Calculated properties

Fe6CoPd2Ni3 in P4mm; vdW-DF2; magnetic moment 1.62 Bohr magnetons per atom
Cu3Au-type VPt3; PBEsol; magnetic moment 0.31 Bohr magnetons per atom [measured: saturation moment per atom = 0.0253 μB (Cu3Au type, atomically ordered)]
In2Ga2ZnCuO8 in Pm, +2% uniaxial strain along [010], other dimensions held; HSE06; magnetic moment 0.07 Bohr magnetons per atom
Hf4Fe3Pt in Pmmm; LDA; magnetic moment 0.20 Bohr magnetons per atom
EuGe2P2 in R-3m; BEEF-vdW; magnetic moment 1.40 Bohr magnetons per atom
CrRhAs in P-62m, spins 120° order; LDA; magnetic moment 0.00 Bohr magnetons per atom
Ni3Pt4Cu in P4/mmm, at 10 GPa; r2SCAN; magnetic moment 0.50 Bohr magnetons per atom
CuPtF6 in P-31c; r2SCAN; magnetic moment 0.12 Bohr magnetons per atom
RhCoNi2Cu2 in Cm; r2SCAN; magnetic moment 0.68 Bohr magnetons per atom
Li3UO4 in I4/mmm; r2SCAN; magnetic moment 0.12 Bohr magnetons per atom
SbNi2GaO6 in R3; LDA; magnetic moment 0.00 Bohr magnetons per atom
RbMnSb in P4/nmm; r2SCAN (remark: not the ground state); magnetic moment 1.66 Bohr magnetons per atom
NiNa2Mn2O6 in R3, on the lattice of NiAg2Mn2O6; B1WC; magnetic moment 0.18 Bohr magnetons per atom
La2FeAlO6 in C2/m, +3% biaxial strain in the (001) plane; PBEsol; magnetic moment 0.50 Bohr magnetons per atom
Fe3GaAl2 in P4/mmm; WC (remark: doubtful); magnetic moment 0.35 Bohr magnetons per atom
CrAl in Pm-3m; PBEsol+SOC (remark: not the ground state); magnetic moment 1.33 Bohr magnetons per atom